DFT results

According to r2SCAN+rVV10, MgGa2Te4 in #82 has a bulk modulus of 32 GPa. According to DFT (PBEsol), Ba2AlGe2 in #12 has a bulk modulus of 34 GPa. According to r2SCAN meta-GGA, ScZrC2 in #166 has a bulk modulus of 190 GPa. According to DFT (PBEsol), Cu8Ge3 in #12 has a bulk modulus of 142 GPa.